crystal	space group	case	functional	maximum long-time d-shell magnetic moment in the paramagnetic phase [Bohr magnetons]	max. d-shell μ_inst [Bohr magnetons]
Cu₂CdTiS₄	I4̄2m	ε_[100] = -0.5%, uniaxial	PBEsol+DMFT	0.000	1.477